Crystal & Symmetry & Case & Functional & Remark & Top optical phonon [cm-1] \\
\hline
CoGe$_{4}$Hf$_{2}$TiV$_{4}$ & Amm2, no. 38 & pressurized to 5 GPa & GGA-PBEsol & without LO-TO splitting & 355 \\
As$_{2}$Ge$_{2}$ScZr & P4mm, no. 99 & - & r2SCAN meta-GGA & without LO-TO splitting & 247 \\
L12 AgPt$_{3}$ & Pm-3m, no. 221 & +1% uniaxial deformation along [110] & HSE06 hybrid DFT & without LO-TO splitting & 203 \\
Pb$_{2}$S$_{3}$Sn & P2$_{1}$/m, no. 11 & - & GGA-PBEsol & without LO-TO splitting & 234 \\
Te$_{4}$V$_{2}$Zn & C2/m, no. 12 & - & r2SCAN meta-GGA & without LO-TO splitting & 245 \\
dipotassium disulfide & P-6m2, no. 187 & - & r2SCAN meta-GGA & without LO-TO splitting & 449 \\
Ag$_{2}$GeLaSi & I4mm, no. 107 & +1.2% (001) biaxial strain & SevenNet-0 (machine-learned potential) & without LO-TO splitting & 322 \\
C$_{2}$Nb$_{2}$Ti & R-3m, no. 166 & - & GGA-PBEsol & without LO-TO splitting & 658 \\